Computed values

Formula  Symmetry  Case  Functional  Remark  Mean in-plane stress σ<sub>∥</sub> (positive = tensile) [GPa]
tetragonal Y<sub>3</sub>Rh<sub>2</sub>Ag  P4/mmm, #123  +0.75% equibiaxial strain in (001)  PBEsol  -  0.886
InGa3As2Sb2  R3m  +1.5% biaxial strain in the (11-20) plane  r2SCAN0+SOC  -  2.141
Ag3As11  Cm  -2% biaxial strain in the (001) plane  HSE06  doubtful: a label or description may not fit the structure that was computed  -1.460
rhombohedral Zn<sub>2</sub>Ga<sub>3</sub>AlO<sub>8</sub>  R-3m, #166  -3% equibiaxial strain in (0001)  r2SCAN  -  -13.83
bixbyite In2O3  Ia-3  +2.4% biaxial strain in the (001) plane, other dimensions held  PBEsol  -  7.683
ZnHgSeTe  P3m1  +3% biaxial strain in the (001) plane, other dimensions held  rev-vdW-DF2  -  2.489
rhombohedral VFeF<sub>6</sub>  R-3, #148  -2% equibiaxial strain in (0001)  r2SCAN  doubtful  -0.684
Ba2Te2SeS  P1  -2.4% biaxial strain in the (001) plane  r2SCAN  -  -1.340
eta-Mn<sub>3</sub>N<sub>2</sub>  -  +3% equibiaxial strain in (001)  r2SCAN  doubtful: two programs disagree under PBEsol  8.479
trigonal SnSeTe  P-3m1, #164  +3% equibiaxial strain in (0001)  rVV10  -  1.060
monoclinic SnMo<sub>2</sub>S<sub>5</sub>Se  Cm, #8  -3% equibiaxial strain in (001)  LDA  -  -3.466
cubic Na  Im-3m, #229  -0.75% equibiaxial strain in (111)  HISS  doubtful: differences from other cells or methods may come from unequal k-meshes, smearings or other settings  -0.146
orthorhombic CaPbHf<sub>2</sub>O<sub>6</sub>  Imm2, #44  +3% (100) biaxial strain, out-of-plane dimension fixed  r2SCAN  -  10.70
rhombohedral ordered In<sub>0.25</sub>Al<sub>0.75</sub>N  R3m, #160  +3.6% (0001) biaxial strain, out-of-plane dimension fixed  PBEsol  -  13.44
monoclinic ordered ZnTe<sub>0.5</sub>Se<sub>0.5</sub>  Cm, #8  +2.4% (001) biaxial strain, out-of-plane dimension fixed  PBEsol  -  1.701
rhombohedral TiSnPtS<sub>6</sub>  R3, #146  +2.4% equibiaxial strain in (0001)  vdW-DF-C09  -  2.849
Zn3WN4  I-42m  -3% biaxial strain in the (100) plane, other dimensions held  PBEsol  -  -12.21
orthorhombic Cd<sub>2</sub>Zn<sub>3</sub>S<sub>3</sub>Se<sub>2</sub>  Imm2, #44  +3% (010) biaxial strain, out-of-plane dimension fixed  r2SCAN  -  4.028
orthorhombic Ag<sub>8</sub>CuNi  Cmmm, #65  +3% equibiaxial strain in (001)  PBEsol  -  2.712
trigonal ZrSn<sub>2</sub>S<sub>5</sub>Se  P3m1, #156  +0.8% equibiaxial strain in (0001)  SCAN+rVV10  -  1.237
hexagonal K<sub>3</sub>P  P6<sub>3</sub>/mmc, #194  +3.6% (0001) biaxial strain, out-of-plane dimension fixed  r2SCAN  -  1.271
tetragonal Ba<sub>3</sub>Ti<sub>2</sub>S<sub>6</sub>  I4/mmm, #139  -0.5% equibiaxial strain in (001)  HSE06  doubtful  -0.770
cubic WSe<sub>3</sub>  Pm-3m, #221  +0.8% equibiaxial strain in (001)  SOGGA11  -  1.347
monoclinic SiO<sub>2</sub>  P2<sub>1</sub>/c, #14  -1.5% equibiaxial strain in (100)  Vashishta (force field)  doubtful: the cells may differ in a second way, such as a distortion that only some of them made, so their differences needn't come from the stated change  -0.543